First-principles data

GFN1-xTB (tight binding) predicts that Ga2AlAs3 (P-3m1) (remark: without LO-TO splitting) has a highest optical phonon frequency at Γ of 225 cm^-1.
r²SCAN gives LaCo2Ge2 (I4/mmm) (remark: without LO-TO splitting) a highest optical phonon frequency at Γ of 283 cm^-1.
PBEsol predicts that ordered Zn0.25Cd0.75S0.75Se0.25 (P3m1) (at 1 GPa) (remark: without LO-TO splitting) has a highest optical phonon frequency at Γ of 309 cm^-1.
PBEsol gives ordered Mg0.5Zn0.5GeAs2 (I-4) (remark: without LO-TO splitting) a highest optical phonon frequency at Γ of 305 cm^-1.
LDA predicts that InScO3 (R3c) (remark: without LO-TO splitting) has a highest optical phonon frequency at Γ of 643 cm^-1.
PET-OMat-S (machine-learned potential) predicts that Pd2LiCd5 (Cmmm) (remark: without LO-TO splitting) has a highest optical phonon frequency at Γ of 291 cm^-1.
PBEsol gives La2PdSi3 (Pmm2) (+1% biaxial strain in the (001) plane) (remark: without LO-TO splitting) a highest optical phonon frequency at Γ of 405 cm^-1.
PBEsol predicts that rock-salt MgSe (Fm-3m) (-2% uniaxial strain along [111]) (remark: without LO-TO splitting) has a highest optical phonon frequency at Γ of 200 cm^-1.
HISS gives Sc3AgAl2 (P4/mmm) (remark: doubtful: it relaxed to a cell whose proportions differ from the given one's by over 8%; without LO-TO splitting) a highest optical phonon frequency at Γ of 290 cm^-1.
r²SCAN+D3(BJ) gives C2BiO3 (C2/m) (-0.8% biaxial strain in the (100) plane) (remark: without LO-TO splitting) a highest optical phonon frequency at Γ of 1820 cm^-1.
r²SCAN predicts that BaCuZnIn (R3m) (remark: without LO-TO splitting) has a highest optical phonon frequency at Γ of 171 cm^-1.
HSE06 predicts that Be3ZnSeTe3 (Pm) (+2% biaxial strain in the (100) plane, other dimensions held) (remark: without LO-TO splitting) has a highest optical phonon frequency at Γ of 507 cm^-1.
r²SCAN predicts that K5AgO2Po (P4/mmm) (remark: without LO-TO splitting) has a highest optical phonon frequency at Γ of 527 cm^-1.
r²SCAN+D3(BJ) predicts that SiH3Br (Cmc2_1) (at 1 GPa) (remark: without LO-TO splitting) has a highest optical phonon frequency at Γ of 2316 cm^-1.
rev-vdW-DF2 predicts that ZnPt2Si2 (C2/m) (remark: without LO-TO splitting) has a highest optical phonon frequency at Γ of 445 cm^-1.
PET-OMAD-S (machine-learned potential) gives Ta3Mo5 (C2) (remark: without LO-TO splitting) a highest optical phonon frequency at Γ of 261 cm^-1.